| crystal | theory | remark | Pt height above the top atomic layer in charge state -1 [Å] | Bader charge on Pt (q = -1) [e] |
|---|---|---|---|---|
| substrate-free 1L 2H-MoTe2 with one Pt adatom | hybrid DFT (HSE06) | the same atoms are lower as another defect; such sites, shapes and spins missed their lab check | 1.28 | -0.57 |